formula & space group & method & result \\
\hline
Sb$_{2}$O$_{2}$S & C2/c, #15 & PBEsol & heat of formation -0.88 eV per atom \\
KAuSe & Cmcm, #63 & GW (G0W0@PBE) & calculated direct gap E$_{g}$,dir 3.231 eV \\